Computed values

HSE gives a vacant Hf site in ferroelectric orthorhombic hafnium(IV) oxide (total spin moment of 0 μB in the 0 charge state and 1 μB in the -1 charge state) (remark: the same atoms are lower as another defect) a mass-weighted structural difference ΔQ = (Σ m_i ΔR_i²)^½ between charge states 0 and -1 of 6.40 amu^½ Å and a maximum atomic displacement between charge states 0 and -1 of 1.05 angstrom.